Simulation summary

bixbyite indium(III) oxide, O_i–H_i center, in the q = -1 charge state
functional: r2SCAN
remark: such values missed their lab check, which had only other elements
ΔEB(In 3d) relative to the perfect crystal (initial state, mean of 3 atoms 2.3 Å from the defect centre): -0.48 eV
ΔEB(In 3d) relative to the perfect crystal (initial state, mean of 3 atoms 3.1 Å from the defect centre): -0.41 eV
ΔEB(In 3d) relative to the perfect crystal (initial state, mean of 3 atoms 4.3 Å from the defect centre): -0.51 eV